Calculated properties

Na2SeO (P4/mmm), neutral selenium monovacancy, 32-atom cell, from the pure elements | PBE+D3(BJ) (remark: doubtful: it includes the strain energy of another functional's geometry) | defect formation energy 0.52 eV
Ta2TiVO8 (Cm) | HSE06 | largest spin moment on one atom 1.548 μB
(11-20) Y2Ni2BiSb surface (R3m), 4.5 Å film | PET-OMat-S (machine-learned potential) | surface energy 1.04 J/m²
PtAl7 (Fmmm) | PET-OMat-S (machine-learned potential) | volume 15.8 Å³ per atom
MgCdZnTe3 (P3m1), neutral interstitial cadmium, 24-atom cell, from the pure elements | r2SCAN | defect formation energy 2.25 eV
(11-20) SrCa3O4 surface (R-3m), 6.9 Å film | PBE | ionization potential 3.49 eV
α-SnO (P4/nmm), neutral tin monovacancy, 32-atom cell, Sn-rich | PET-MAD-S 1.6 (machine-learned potential) (remark: doubtful: it includes the strain energy of another functional's geometry) | defect formation energy 2.51 eV
Ga3AsSb2 (P3m1), Ge substituting for Sb (site 1 of 2), under +3% of biaxial strain in the (0001) plane ({111} on the underlying cubic axes), 1 in 8 | PET-OMAD-S (machine-learned potential) | substitution energy 0.58 eV